First-principles data

- Ge(100)-(2×1) with coadsorbed SH and H (one pair per dimer, all SH along one edge of the dimer row), band of the umbrella of CH3 bonded to N (6 modes per cell) at the reacting site after the step S-H* + Hf(NMe2)4 → S-Hf(NMe2)3* + HNMe2, lateral cell size 1.3 nm²: rev-vdW-DF2 (remark: not checked against measurements; the product may have lower forms) surface-normal component of the infrared intensity per cell 5.5 km/mol
- substrate-free HfO₂ film with a thickness of 6 cation layers, cut parallel to the (100) plane of the polar Pca21 crystal, polarization axis c, 1×2 in-plane supercell, no surface passivation, 1 Hf replaced by Ba plus 1 O vacancy per 51 Å², substitution in the cation layer nearest the surface: r2SCAN on r2SCAN+rVV10 geometries (remark: the same calculation in r2SCAN+rVV10 missed its lab check; the doped film is only metastable) ΔE_seg(Ba) relative to the central layer, negative favors segregation -3.021 eV per Ba
- Ba-doped tetragonal (P42/nmc) Hf₀.₅Zr₀.₅O₂ with Ba on 3.12% of cation sites and compensating vacancies on 1.56% of O sites, +1% biaxial strain relative to the polar phase's (111) plane, lowest-energy orientation for this phase, one Zr₁₆Hf₁₅BaO₆₃ SQS cell: HSE06 on r2SCAN+rVV10 geometries (remark: not checked against measurements; the tetragonal cell is distorted, and is tetragonal only on average) top of the occupied states relative to that of the polar orthorhombic Pca2_1 film, anion-aligned 0.02 eV, conduction band edge relative to that of the polar Pca21 film, with levels aligned at the anions 0.02 eV
- O diffusion along the Σ11 (113)[1-10] symmetric tilt grain boundary in bcc Mo: PBEsol (remark: the same calculation in r2SCAN missed its lab check) segregation energy referenced to the solute's lowest-energy site in bulk Mo (negative values favor segregation) -2.40 eV